Computed values

When Mg3NiRh2 in Cmmm is calculated with DFT (r2SCAN), the avg. Bader vol. (Mg) is 5.2 Å³, the avg. Bader vol. (Ni) is 20.3 Å³ and the avg. Bader vol. (Rh) is 25.3 Å³.
We ran hybrid DFT (HSE06) on F6ScU in Fm-3m and found that its computed electronic band gap is 2.51 eV.